First-principles data

Task: estimate the LAK with a full core hole on r2SCAN geometries result for an O atom (neighbours Ga at 1.87 Å (which has 4 O), Zn at 1.94 Å (5 O), Zn at 2.07 Å (4 O)) in amorphous InGaZnO4 (defect-free, quenched sample 5, 1 eV broadening, energy scale calibrated to ZnO's measured peak) (remark: such values missed their lab check; a learned potential made the glass).
Answer: O K-edge absorption threshold (taken at a cross-section of 0.25 Mb) 531.79 eV, center of gravity of the O K-edge absorption from 528 to 548 eV 538.63 eV, O K-edge NEXAFS peak position (1st of 3) 534.1 eV, hν at the 2nd of 3 O K-edge absorption maxima 541.0 eV and O K-edge absorption peak energy (3rd of 3 peaks) 545.1 eV